Calculated properties

formula	space group	system	functional	remark	result
AgZnPS4	Pna21	Ag on Zn's site	r2SCAN with HSE06 band edges	further charges may be stable	unpaired electron count at charge +1 0.00; unpaired electron count at charge 0 1; unpaired electron count at charge -1 0.00; unpaired electron count at charge -3 0.00
zinc-blende BeSe	F-43m	Se vacancy	r2SCAN with HSE06 band edges	-	zero-phonon line for electron capture in charge state +2 1.79 eV; E_rel (e⁻ capture at q = +2) 0.53 eV; ⟨ħω⟩ (e⁻ capture, initial q = +2) 34 meV; lower limit on the Huang–Rhys factor for electron capture by a center of charge +2 15.8; classical barrier for electron capture by multiphonon emission at a center of charge +2 0.74 eV; emission peak energy for radiative electron capture in charge state +2 1.26 eV
indium phosphide	-	defect pair of a beryllium substitutional on indium and a zinc substitutional on indium (Be_In–Zn_In)	r2SCAN	-	pair binding energy (positive = bound) for (Be_In–Zn_In)[2-] from Be_In[-] + Zn_In[-] -0.33 eV
(110)-oriented tetragonal HfZr4TiSi4 surface	P4/m, tetragonal	terminated by Zr over HfTi and, on the other side, terminated by Si over Zr2Si2	r2SCAN	-	averaged surface energy E_surf 2.30 J/m2; average of the principal surface stresses (mean of both faces, tension positive) 1.8 N/m
(0001)-oriented rhombohedral Y6WO12 surface	R-3, rhombohedral	terminated by 3 O over 3 O and 3 Y, from the bulk band edges	HSE06	-	CBM depth below vacuum 2.5 eV
Hg4BeSe5	I-4	self-trapped electron	r2SCAN+rVV10	no self-trapped carrier was found	E_trap 0.00 eV
rhombohedral Sc3GaO6	R-3, rhombohedral	vacant oxygen site (Va_O), at (0.03, 0.21, 0.4), Wyckoff 18f, defect E_form minimized over allowed chemical potentials	r2SCAN with HSE06 band edges	further charges may be stable	defect formation energy at mid-gap 2.10 eV
2H-molybdenum diselenide	P63/mmc, hexagonal	hydrogen interstitial (H_i), in the growth environment that most promotes this defect	r2SCAN+rVV10 with HSE06 band edges	The perfect crystal gains by a distortion that a defect or a carrier set off in another calculation, so it is probably unstable at 0 K, and these numbers are for the undistorted form	formation energy (charge +1, Fermi level at VBM) 0.95 eV; formation energy (charge 0, Fermi level at VBM) 1.94 eV; formation energy (charge -1, Fermi level at VBM) 3.42 eV